Computed values

Compound & Symmetry & System & Method & Remark & Enthalpy of formation [eV per atom] \\
\hline
AsS$_{2}$ & #164 & - & PET-MAD-S 1.6 (machine-learned potential) & doubtful: it includes the strain energy of another functional's geometry & 0.00 \\
In2B2N3P & Imm2 & - & DFT (PBEsol) & - & 0.00 \\
Cr2S2ClI & Pmm2 & - & HSE06 hybrid DFT & doubtful: it includes the strain energy of another functional's geometry & -1.04 \\
C$_{8}$H$_{10}$ClNO & #2 & - & r2SCAN+D3(BJ)-ATM & - & -0.29 \\
Ga$_{2}$AlSb$_{2}$As & #20 & - & PET-MAD-S 1.6 (machine-learned potential) & - & -0.32 \\
CuSiP$_{2}$ & #122 & - & DFT (PBEsol) & - & -0.14 \\
MnFe$_{2}$PdNi$_{2}$ & #47 & - & SevenNet-l3i5 (machine-learned potential) & not the ground state & -0.07 \\
Sr2CoTaO6 & Fm-3m, #225 & - & WC & doubtful: it includes the strain energy of another functional's geometry & -2.72 \\
CuCdGaS$_{3}$ & #9 & P1 configuration, 71% heteroatomic pairs & SevenNet-0 (machine-learned potential) & - & -0.58 \\
Cs2CdSnTeSe3 & Cmc21 & - & r2SCAN+D3(BJ)-ATM & doubtful: it includes the strain energy of another functional's geometry & -0.96 \\
Nb$_{2}$W$_{3}$TiC$_{6}$ & #99 & - & r2SCAN meta-GGA & - & -0.31 \\
MgSc$_{3}$O & #221 & - & r2SCAN meta-GGA & - & -1.35 \\
CsInSnF$_{6}$ & #149 & - & PBEsol+D3(BJ) & doubtful: it relaxed to a cell whose proportions differ from the given one's by over 8% & -2.59 \\
Sc$_{3}$Hf$_{2}$TaIr$_{6}$ & #65 & - & r2SCAN meta-GGA & - & -0.96 \\
InCoGaF$_{6}$ & #5 & - & rMS-RPBEl & doubtful: it includes the strain energy of another functional's geometry & -2.02 \\
C$_{6}$H$_{10}$Cl$_{4}$N$_{4}$Sn & #2 & - & r2SCAN+D3(BJ) & - & -0.29 \\
Hg3S2Se & R3m & - & DFT (PBEsol) & - & -0.19 \\
TaNbW$_{2}$ & #47 & - & DFT-LDA & doubtful: it includes the strain energy of another functional's geometry & -0.04 \\
MgCd$_{3}$S$_{2}$Se$_{2}$ & #42 & - & DFT (PBEsol) & - & -0.76 \\
Zn$_{2}$GeSiAs$_{4}$ & #121 & - & DFT (PBEsol) & - & -0.11 \\
ScPtCuIn & F-43m & - & DFT (PBEsol) & - & -0.66 \\
La$_{2}$W$_{2}$C$_{3}$ & #12 & - & HSE06 hybrid DFT & doubtful: it includes the strain energy of another functional's geometry & -0.21 \\
Ga2Al2N3As & Cm & - & PET-OMAD-S (machine-learned potential) & - & -0.58 \\
V$_{6}$Cr$_{5}$Al & #71 & - & r2SCAN meta-GGA & - & -0.01 \\